{"compound": "Ga₂GeSiSr₃", "space_group": "Imm2", "method": "r2SCAN", "lightness in the CIE L*a*b* color space": 71, "CIE 1976 a* coordinate": -2, "CIELAB yellow-blue coordinate b*": -3, "chroma C*": 4}
{"compound": "MgVN2", "space_group": "P2/c", "method": "HSE06", "magnitude of the largest V magnetic moment within atomic spheres [μ_B]": 0.77}
{"compound": "AcF₈Hg₂Na", "space_group": "P2/m", "method": "r2SCAN shifted to the HSE06 gap", "energy at which direct absorption first reaches 1 per micrometre [eV]": 4.77, "calculated energy difference ΔE (absorption onset minus band gap) [eV]": 0.59, "energy at which direct absorption first reaches 10 per micrometre [eV]": 5.69, "optical absorption coefficient for vertical transitions at a wavelength of 589 nm [per μm]": 0.00, "ideal solar cell efficiency for a 0.5 μm thick absorber with direct absorption only [%]": 0.0}
{"compound": "NiZnAl4", "space_group": "I41/amd", "method": "r2SCAN", "⟨q_Bader⟩(Ni) [e]": -3.66, "⟨q_Bader⟩(Zn) [e]": -2.41, "⟨q_Bader⟩(Al) [e]": 1.52}
{"compound": "Cr2VMoO6", "space_group": "R3", "method": "r2SCAN+U", "absolute value of eQV_zz/h at the molybdenum nucleus [MHz]": 0.122, "Mo NQR frequency ν_NQR (highest line) [MHz]": 0.037}
{"compound": "La5Al2Sn5", "space_group": "C2/m", "method": "r2SCAN", "ε″ (interband, 0.5 eV)": 34, "ε″ (interband, 0.75 eV)": 32, "ε″ (interband, 1 eV)": 31, "ε″ (interband, 1.25 eV)": 30, "ε″ (interband, 1.5 eV)": 24, "ε″ (interband, 2 eV)": 17}
{"compound": "FePt₂Zr₅", "space_group": "Pbam", "method": "r2SCAN", "reflectance at 450 nm [%]": 50, "reflectance at 550 nm [%]": 53, "reflectance at 633 nm [%]": 54, "reflectance at 650 nm [%]": 55}
{"compound": "AgZn2Ga8", "space_group": "C2/m", "method": "r2SCAN", "Re εr at 633 nm wavelength": -24, "imaginary part of the dielectric function at 633 nm": 32}
{"compound": "CaMg3Zn4", "space_group": "Pmma", "method": "r2SCAN", "reflectance at 450 nm [%]": 78, "reflectance at 550 nm [%]": 81, "reflectance at 633 nm [%]": 81, "reflectance at 650 nm [%]": 81}
{"compound": "SrTe₈Y₆", "space_group": "Fm-3m", "method": "r2SCAN+rVV10", "bandgap calculated with spin–orbit coupling (SOC) [eV]": 0.00}
{"compound": "cubic double perovskite Ba₂CaMoO₆", "method": "HSE06", "calculated energy band gap [eV]": 3.46}
{"compound": "AlCNb₃", "space_group": "Cmcm", "method": "r2SCAN", "ε″ (interband, 3 eV)": 16, "ε″ (interband, 5 eV)": 10}
{"compound": "Ac₂InLi₃Pb₄", "space_group": "P-4m2", "method": "r2SCAN", "Re εr at 633 nm wavelength": 9.4, "imaginary part of the dielectric function at 633 nm": 22}
{"compound": "Ho₂O₃", "space_group": "Ia-3", "method": "r2SCAN", "Ho 5d electron count per atom (filled states)": 1.2, "occupied Ho 5d band center relative to the valence band maximum [eV]": -2.00, "O 2p electron count per atom (filled states)": 4.9, "occupied O 2p band center relative to the valence band maximum [eV]": -1.41}
{"compound": "C10H9ClO3", "space_group": "P-1", "method": "r2SCAN+rVV10 shifted to the HSE06 gap", "n (λ = 589 nm, E at 47° to a)": 1.57, "index of refraction at 589 nm for light polarized 36° from the c-axis": 1.94, "index of refraction at 39° to the b-axis for a wavelength of 589 nm": 2.36}
{"compound": "TiNb2S6", "space_group": "C2/m", "method": "r2SCAN+rVV10", "reflectance at 450 nm [%]": 22, "reflectance at 550 nm [%]": 38, "reflectance at 633 nm [%]": 42, "reflectance at 650 nm [%]": 42}
{"compound": "C6H2Cl4", "space_group": "P21/c", "method": "r2SCAN+rVV10", "⟨q_Bader⟩(C) [e]": 0.10, "⟨q_Bader⟩(H) [e]": 0.10, "⟨q_Bader⟩(Cl) [e]": -0.19}
{"compound": "Ca2MgZn3Ga4", "space_group": "P-4m2", "method": "r2SCAN", "formation energy [eV atom⁻¹]": -0.37}
{"compound": "Hf₃NbZn₁₂", "space_group": "P4/mmm", "method": "r2SCAN", "ε″ (interband, 3 eV)": 11, "ε″ (interband, 5 eV)": 13}
{"compound": "CoIr6Zn", "space_group": "C2/m", "method": "r2SCAN", "mean atomic volume [Å³/atom]": 13.8}
{"compound": "AuIn₄Y₅", "space_group": "P4/mmm", "method": "r2SCAN", "remark": "metallic, and in good metals electrons carry most of the heat", "K/μ": 2.37, "longitudinal speed of sound [km s⁻¹]": 3.83, "shear wave velocity [km s⁻¹]": 1.99, "average sound velocity [km s⁻¹]": 2.22, "Debye temp. [K]": 224, "minimum lattice thermal conductivity [W/mK]": 0.50}
{"compound": "AgHf₄S₈", "space_group": "R-3m", "method": "r2SCAN", "worst-axis resistivity scaling figure of merit ρ0 × λ [×10⁻¹⁶ Ω m²]": 254}
{"compound": "AlCo₂Dy₆", "space_group": "Immm", "method": "r2SCAN", "mean Dy Bader volume [Å^3]": 22.3, "mean Co Bader volume [Å^3]": 24.1, "mean Al Bader volume [Å^3]": 35.4}
{"compound": "Cl₆K₂NaRh", "space_group": "P-3m1", "method": "r2SCAN", "r2SCAN band gap without spin-orbit coupling [eV]": 2.06}
{"compound": "MnIn2GaO6", "space_group": "P1", "method": "r2SCAN+U", "calculated minimum direct band gap [eV]": 1.64}
{"compound": "CsH₆NaSi", "space_group": "P312", "method": "r2SCAN", "average electron effective mass [m_e]": 0.47}
{"compound": "FePdIrO6", "space_group": "P-31c", "method": "r2SCAN+U", "abs(m_spin) on Fe (SOC) [μ_B]": 3.82, "abs(m_spin) on Ir (SOC) [μ_B]": 0.52, "total spin magnetic moment with spin-orbit coupling [μB per formula unit]": 3.32}
{"compound": "ordered Zr₀.₅Ti₀.₅Mn₂", "space_group": "R3m", "method": "r2SCAN", "closest Mn–Mn contact distance [Å]": 2.48, "dNN(Ti–Mn) [Å]": 2.88, "dNN(Zr–Mn) [Å]": 2.90}
{"compound": "La₆O₂₄Sr₅Ta₄", "space_group": "C2/c", "method": "r2SCAN", "La 5d electron count per atom (filled states)": 1.1, "occupied La 5d band center relative to the valence band maximum [eV]": -2.37, "La 4f electron count per atom (filled states)": 0.2, "occupied La 4f band center relative to the valence band maximum [eV]": -1.43, "Ta 5d electron count per atom (filled states)": 2.3, "occupied Ta 5d band center relative to the valence band maximum [eV]": -3.23}
{"compound": "FeGa₄Mg", "space_group": "Pmma", "method": "r2SCAN", "iron 3d density of states at the Fermi energy per eV per iron atom": 0.58, "gallium 4s density of states at the Fermi energy per eV per gallium atom": 0.030, "gallium 4p density of states at the Fermi energy per eV per gallium atom": 0.16}
{"compound": "Bi₂O₆Se", "space_group": "Ccce", "method": "r2SCAN shifted to the HSE06 gap", "energy at which direct absorption first reaches 1 per micrometre [eV]": 4.06, "calculated energy difference ΔE (absorption onset minus band gap) [eV]": 0.53, "energy at which direct absorption first reaches 10 per micrometre [eV]": 4.90, "optical absorption coefficient for vertical transitions at a wavelength of 589 nm [per μm]": 0.00, "ideal solar cell efficiency for a 0.5 μm thick absorber with direct absorption only [%]": 0.0}
{"compound": "AgMg₃Sr₄", "space_group": "P4/mmm", "method": "r2SCAN", "bulk modulus K [GPa]": 23}